aqueous [Pt(C2H6NO)(OH)3(H2O)] (octahedral, singlet, ligand bound by 1 alcohol O and 1 amine N; ligand, in any protonation state: ethanolamine) was studied in B3LYP-D4/C-PCM with no outer waters, where its d(Pt–O, ligand alcohol) equals 1.973 angstrom, its Pt–N(amine) distance equals 2.074 angstrom, its shortest Pt–O(hydroxide) distance equals 2.002 angstrom, its greatest platinum–oxygen distance to coordinated OH⁻ equals 2.020 angstrom and its Pt–O(water) bond distance equals 2.114 angstrom.